1. α-cristobalite SiO2(101) with 4.9 single silanols per nm², reaction O-AlCl2* + H2O + H2O → O-AlCl(OH)* + HCl + H2O (co-reactant's ligand exchange; following O-H* + AlCl3 → O-AlCl2* + HCl; the grafted Al is bonded to one O and one OH of the surface), 1.63 nm² cell: rev-vdW-DF2//r²SCAN+rVV10 (remark: not checked against measurements) co-adsorption energy of both molecules before reaction (negative if bound) -1.54 eV, reaction energy (from the separated reactants to the separated products) 0.10 eV, reaction energy (from the separated reactants to the adsorbed products, before desorption) -0.69 eV, desorption energy of both gaseous products 0.78 eV